CH₃CO* → CH₃C* + O* on Ru(101̄5); r2SCAN+rVV10//rev-vdW-DF2 (remark: not checked against measurements); ΔE of reaction with adsorbates at infinite separation -1.05 eV
the reaction H2O* + O* → 2 OH* on Si-terminated C49-TiSi2(021) (axes a < c < b); optB88-vdW//rev-vdW-DF2 (remark: not checked against measurements); ΔE of reaction with adsorbates at infinite separation -0.90 eV
cyclo[CCH₂CH₂CHCHCH₂CHCH]* + O* → cyclo[CCCH₂CH₂CHCHCH₂CH]* + OH* on Rh(211); rev-vdW-DF2 (remark: not checked against measurements); ΔE of reaction with adsorbates at infinite separation -0.29 eV
the reaction Rh(acac)(CO)2* + H* → Rh(CO)2* + Hacac* on Al/Rh-terminated RhAl(110), Hacac: acetylacetone (enol), acac: acetylacetonate; optB88-vdW//rev-vdW-DF2 (remark: this method puts whole depositions too far uphill); ΔE of reaction with adsorbates at infinite separation -0.15 eV
decomposition TiBr* ⟶ Ti* + Br* over N/Ti-terminated TiN(100); rev-vdW-DF2 (remark: this method puts whole depositions too far uphill); ΔE of reaction with adsorbates at infinite separation 0.97 eV
MoBr₂* → MoBr* + Br* on Mo(321); RPBE//rev-vdW-DF2 (remark: this method puts whole depositions too far uphill); ΔE of reaction with adsorbates at infinite separation -0.42 eV
Y₂O₃ glass, reaction Y-O + HF → Y-F + H-O of one molecule with one Y-O bond, for a single typical 2.19 Å bond, target Y 6-fold coordinated by O, leaving O 4-fold by Y at 107°, 110° and 133° to the bond; r2SCAN+rVV10 (remark: this method missed its lab check on reaction energies; a learned potential made the glass; other bonds change too; the search is unsure in glasses with a metal; the molecule falls apart with no barrier; the attacked bond doesn't fully break); ΔE_rxn (vs. free molecule + empty glass, negative = favourable) -1.35 eV
the reaction CH2CHCHCHO* → CH2CHCHCO* + H* on Ir(211); r2SCAN+rVV10//rev-vdW-DF2 (remark: not checked against measurements); ΔE of reaction with adsorbates at infinite separation 0.08 eV
elementary step HCHO* + * → HCO* + H* on tetragonal MoSi₂(112) with Si termination; optB88-vdW//rev-vdW-DF2 (remark: not checked against measurements); ΔE of reaction with adsorbates at infinite separation 0.25 eV
the reaction AlH(N(CH3)3)* → AlH* + N(CH3)3* on Al/Sc-terminated Al3Sc(111); RPBE//rev-vdW-DF2 (remark: this method puts whole depositions too far uphill); ΔE of reaction with adsorbates at infinite separation 0.07 eV
reaction TaH3Cp2* → TaH2Cp2* + H* on Si-terminated TaSi2(10-12); r2SCAN+rVV10//rev-vdW-DF2 (remark: this method puts whole depositions too far uphill); ΔE of reaction with adsorbates at infinite separation -1.06 eV
splitting of adsorbed BH₂N(C(CH₃)(NCH₃))(CH₃) into surface-bound BH₂ and N,N'-dimethylacetamidinate fragments on the (111) face of copper, Me-amd: N,N'-dimethylacetamidinate; RPBE//rev-vdW-DF2 (remark: not checked against measurements); ΔE of reaction with adsorbates at infinite separation 0.93 eV
reaction HiPr-amd* → iPr-amd* + H* on Si-terminated CoSi2(111), HiPr-amd: N,N'-diisopropylacetamidine, iPr-amd: N,N'-diisopropylacetamidinate; optB88-vdW//rev-vdW-DF2 (remark: not checked against measurements); ΔE of reaction with adsorbates at infinite separation -0.15 eV
the reaction SiCH2CHCH2* → CH2CHCH2* + Si* on Si-terminated NiSi2(111); r2SCAN+rVV10//rev-vdW-DF2 (remark: not checked against measurements); ΔE of reaction with adsorbates at infinite separation 0.05 eV
OH-terminated amorphous HfO₂ (6.7 OH nm⁻²), reaction [C2H3O2]* + Hf(NEtMe)4 → NEtMe* + [C2H3O2]Hf(NEtMe)3* (Hf(NEtMe)4 = tetrakis(ethylmethylamido)hafnium) at a full inhibitor layer of acetic acid (bound by AcOH + OH* → C2H3O2* + H2O; 6.7 per nm²), less one molecule per cell,, surface cell area 1.19 nm²; optB88-vdW//r2SCAN+rVV10 (remark: not checked against measurements; one patch of a glass that a learned potential made); reaction energy from the separated reactants to the adsorbed products 0.31 eV
amorphous SiO2 with 4.1 OH per nm², reaction [C7H17NO2Si]H* + Ru(EtCp)2 → [C7H17NO2Si]Ru(EtCp)* + EtCpH (Ru(EtCp)2 = bis(ethylcyclopentadienyl)ruthenium) at a full inhibitor layer of (3-aminopropyl)triethoxysilane (bound by APTES + H* → SiC7H18NO2* + C2H6O; 1.4 per nm²), 1.45 nm² cell; optB88-vdW//r2SCAN+rVV10 (remark: not checked against measurements; one patch of a glass that a learned potential made; the separated products may be too high; the slab has a lower form); reaction energy between isolated reactants and isolated products 2.17 eV
BPSG oxide with atomic ratios B/Si = 3/14 and P/Si = 2/14 (simulation cell Si₂₈B₆P₄O₇₅), reaction P=O + H2O → P(OH)-OH of one molecule with one P=O bond, at one 1.45 Å bond picked as typical, with the attacked P bonded to O at 1.45, O at 1.57, O at 1.57 and O at 1.58 Å, and the double bond's O to P at 1.45 Å, the 2nd of 2 such; rev-vdW-DF2 on r2SCAN+rVV10 geometries (remark: the same calculation in r2SCAN+rVV10 missed its lab check on reaction energies; the glass is a bond-switching model); ΔE_rxn (vs. free molecule + empty glass, negative = favourable) 0.03 eV
disordered RuO2 layer on Ru(0001), with 3.8 OH per nm² (a model of ruthenium's native oxide), reaction Ru(tmm)(CO)3 → Ru(tmm)(CO)2* + CO (Ru(tmm)(CO)3 = tricarbonyl(trimethylenemethane)ruthenium) at a full inhibitor layer of bis(dimethylamino)dimethylsilane (bound by SiMe2(NMe2)2 + H* → SiC4H12N* + C2H7N; 1.9 per nm²), less one molecule per cell,, 1.57 nm² cell; rev-vdW-DF2//r2SCAN+rVV10 (remark: not checked against measurements; its electronic state is in doubt; one patch of a glass that a learned potential made); reaction energy from the separated reactants to the adsorbed products 0.17 eV; reaction energy between isolated reactants and isolated products 0.41 eV
conversion of Al(CH₃CH(CH₂)CH₃)3* and TiI₄* to Al(CH₃CH(CH₂)CH₃)3I* and TiI₃* on aluminum-terminated γ-TiAl(110); rev-vdW-DF2 (remark: this method puts whole depositions too far uphill; an adsorbed state has a lower form, perhaps behind a barrier); ΔE of reaction with adsorbates at infinite separation -1.48 eV
surface dissociation step Si₂H₆* + * → SiH₃SiH₂* + H* on Ni/Si-terminated NiSi(111); rev-vdW-DF2 (remark: not checked against measurements); ΔE of reaction with adsorbates at infinite separation -1.25 eV
OH-covered Cu₂O(100) (5.6 bridging OH per nm²), a model for native Cu oxide, reaction WCl5 → WCl4* + Cl* (with one of the surface's O pulled off it and onto the W, so that the unit has no bond to the surface), surface cell area 1.43 nm²; HSE06-D3(BJ)//r2SCAN+rVV10 (remark: not checked against measurements; other bonds change too); reaction energy from the separated reactants to the adsorbed products -2.68 eV
hexagonal La₂O₃(0001) surface with a hydroxyl density of 10.0 OH/nm², reaction aniline → NHPh* + H* (by N-H scission), surface cell area 1.20 nm²; rev-vdW-DF2//r2SCAN+rVV10 (remark: not checked against measurements; the product is barely a minimum; the slab has a lower form; the surface has many forms, and lower ones may exist); reaction energy from the separated reactants to the adsorbed products -0.57 eV
amorphous WO₃ surface bearing 4.1 OH groups per square nanometer, a model of the native oxide on W metal, reaction O-H* + MoO2(acac)2 → O-MoO(OH)(acac)2* (MoO2(acac)2 = bis(acetylacetonato)dioxomolybdenum), surface cell area 1.46 nm²; r2SCAN+rVV10 (remark: not checked against measurements; one patch of a glass that a learned potential made); reaction energy from the separated reactants to the adsorbed products -0.84 eV
amorphous Si₃N₄, surface groups: 4.3 NH₂/nm² + 4.3 NH/nm², reaction N-H* + MoCl5 → N-MoCl4* + HCl, surface cell area 1.16 nm²; r2SCAN+rVV10 (remark: not checked against measurements; its edge-sharing tetrahedra may be unusually reactive; one patch of a glass that a learned potential made; the slab has a lower form); reaction energy between isolated reactants and isolated products -0.64 eV; E(separated products) − E(separated reactants), with the surface annealed -0.83 eV